We ran r2SCAN-D4//ωB97X-D3(BJ) on the removal of one iodine atom from an isolated YCl2I molecule to leave YCl2 (remark: not checked against measurements) and found that its bond cleavage energy at 0 K is 3.88 eV.
We ran r2SCAN on the C-Mg pair (C_O–Mg_Zr) in monoclinic ZrO2 (P21/c) (charge +4, at a 3-fold site of O, C1 symmetry, local vibrational mode: the 2nd highest of 3) and found that its fractional contribution of the defect's carbon atom to the kinetic energy of the mode is 0.70, its fraction of the mode's kinetic energy on one O atom 1.27 Å from the defect C atom is 0.13, its fraction of the mode's kinetic energy on one O atom 1.31 Å from the defect C atom is 0.09 and its fraction of the mode's kinetic energy on one O atom 1.26 Å from the defect C atom is 0.07.
When the elementary step HCN* → CH* + N* on the Si-terminated (011) surface of PtSi (axes b < a < c) is calculated with harmonic transition-state theory on optB88-vdW//rev-vdW-DF2 (remark: the same calculation in rev-vdW-DF2 missed its lab check on barriers; the surface itself rearranges; a lower minimum than the products' lies just after the saddle; a much lower path may exist), the log10 of the reverse rate coefficient in s⁻¹ per surface site at 300 °C, for unit coverages of the reacting species is 8.8.
We ran optB88-vdW//r2SCAN+rVV10 on an inhibitor layer of pivalic acid (bound by tBuCOOH → C5H9O2* + ½ H2) on bare Cu(111) surface (1.48 nm² cell) (remark: r2SCAN+rVV10 missed its lab check on layers' densities and losses) and found that its areal density at saturation (limit: no sites left, or further molecules bound more than 0.6 eV less strongly than the first) is 3.4 molecules per nm².
When Al incorporated on the In sublattice (Al_In) in cubic In2O3 (S6-symmetric In site, neutral, 1e20 defects/cm³) is calculated with r2SCAN + T-matrix and Boltzmann transport (remark: this method missed its lab check), the average phonon-defect scattering rate at 0.5 THz due to the mass difference only is 0.0089 ns⁻¹, the average phonon-defect scattering rate at 1 THz due to the mass difference only is 0.13 ns⁻¹, the average phonon-defect scattering rate at 1.5 THz due to the mass difference only is 0.64 ns⁻¹, the average phonon-defect scattering rate at 2 THz due to the mass difference only is 2.0 ns⁻¹, the average phonon-defect scattering rate at 3 THz due to the mass difference only is 16 ns⁻¹ and the average phonon-defect scattering rate at 4 THz due to the mass difference only is 28 ns⁻¹.
We ran r2SCAN + harmonic transition-state theory on threefold-coordinated Ge atom bonded to two Ge and one O, close to the GeO2/Ge(001) interface (0.9 Å into the Ge from interface 1, total charge 0, reaction: Ge-H + HF → Ge-F + H2) (remark: one path at one site in one model; only H's modes are counted, with one too many at the saddle; no tunnelling; not checked against measurements) and found that its k_f,H/k_f,D at 125 °C is 1.3, its k_f,H/k_f,D at 400 °C is 1.0, its k_H/k_D for the reverse reaction at 125 °C is 0.9 and its k_H/k_D for the reverse reaction at 400 °C is 1.0.
When interstitial H (charge 0; with a neutral H atom or a hole on O) in amorphous oxide with a metal composition of In:Ga:Zn = 1:2:1 is calculated with LAK on r2SCAN geometries (remark: not checked against measurements; a learned potential made the glass; such forms are almost never the stable ones; some sites aren't minima in HSE06; some sites ionize in HSE06), the total In, Ga and H hyperfine broadening of the ESR signal (1σ), average of 9 sites is 19.6 mT, the σ of the entire EPR pattern (In, Ga and H hfs), min of 9 sites is 13.8 mT, the standard deviation σ of the entire electron paramagnetic resonance spectrum due to indium, gallium and hydrogen hyperfine splittings, largest of 9 sites is 27.9 mT and the 1σ scatter over 9 sites in the square root of the second central moment of the full ESR spectrum from In, Ga and H hyperfine splittings is 3.8 mT.
When trivalent Si center back-bonded to two N atoms and one O atom near the Si(001)/Si2N2O interface (3.4 Å into the amorphous Si2N2O from interface 2, total charge +1, reaction: Si-H + H on an anion → bare Si + H2) is calculated with HSE06 (remark: one path at one site in one model; the bonds that change differ from those named; not checked against measurements), the reverse reaction barrier is 0.74 eV.
When charge-compensated Ba-doped tetragonal ZrO2 (P42/nmc) with Ba on 3.12% of cation sites and vacancies on 1.56% of O sites (clamped to the polar phase's (111) plane at -3% biaxial strain, in its own lowest orientation, one quasi-random Zr31BaO63 cell) is calculated with HSE06 on r2SCAN+rVV10 geometries (remark: the same calculation in r2SCAN+rVV10 missed its lab check; the tetragonal cell is distorted, and is tetragonal only on average), the total energy difference with respect to the Pca2_1 ferroelectric film is -49.8 meV per formula unit.
We ran rev-vdW-DF2 on the reaction COOH* → CO* + OH* on Ni(111) (remark: this method missed its lab check) and found that its energy barrier for the surface reaction from the adsorbed initial state is 0.46 eV.
When the P-H pair (P_Si–H_i) in sinoite (Si2N2O) (charge -1, spin 1/2, about C1 symmetry, nucleus: Si with 1 O at 1.62 Å and 3 N at 1.72 to 1.73 Å, 2.74 Å from the atom with the most spin) is calculated with HSE06 (remark: this charge is never the stable one; the isotropic part lacks core polarization), the weakest principal silicon-29 hyperfine coupling is -8.21 MHz, the ²⁹Si hyperfine parameter A_2 (principal values ordered by magnitude) is -8.97 MHz and the ²⁹Si A-tensor eigenvalue of greatest magnitude is -11.2 MHz.
When the reaction P-O + NH3 → P-NH2 + H-O of one molecule with one P-O bond in phosphorus-doped oxide (PSG) with 1 P per 8 Si (Si32P4O74 cell) (at one 1.56 Å bond picked as typical, with the attacked P bonded to 4 O, and the leaving O to 1 P and 1 Si at an angle of 143° to the bond) is calculated with r2SCAN+rVV10 (remark: this method missed its lab check on reaction energies; the glass is a bond-switching model), the reaction energy ΔE referenced to the isolated molecule and the bare glass, negative if favorable is -0.05 eV.
We ran RPBE//rev-vdW-DF2 on the reaction RuCl2* → RuCl* + Cl* on Al-terminated RuAl(100) (remark: this method puts whole depositions too far uphill) and found that its reaction energy with each species adsorbed separately is -0.80 eV.
When the Al-C pair (Al_Si–C_Si) in diamond cubic Si (Fd-3m) (in its lowest form at each charge) is calculated with DD-r2SCAN, the lowest principal value of the elastic dipole tensor for q = -1, E_F = E_VBM (positive = expansive) is -12.9 eV, the intermediate principal double-force moment of the defect (elastic dipole, positive = expansive), charge -1, Fermi level at the top of the valence band is -12.9 eV and the highest principal component of the elastic dipole tensor, P_max (charge state -1, Fermi level at the valence band maximum, positive for expansion of the host) is -11.7 eV.
When amorphous Ru70Ta30 (without spin) is calculated with PBEsol on rescaled r2SCAN cells (remark: not checked against measurements; a learned potential made the glass), the mass density is 13.85 g/cm³.
We ran detailed balance with unit sticking on optB88-vdW//rev-vdW-DF2 on HMe-amd adsorbed on Al/Ir-terminated IrAl(110) (HMe-amd: N,N'-dimethylacetamidine) (remark: the same calculation in rev-vdW-DF2 missed its lab check on binding energies) and found that its log10 k_des(200 °C) in s⁻¹ is 3.1, its log10 k_des(300 °C) in s⁻¹ is 6.1 and its log10 k_des(400 °C) in s⁻¹ is 8.2.